CCSD(T)//ωB97X-D3(BJ) run on gas-phase dissociative electron attachment e⁻ + SiCl2(NHtBu) → SiCl2 + NHtBu⁻ (remark: not checked against measurements) finished: reaction threshold energy from thermochemistry at 0 K = 1.74 eV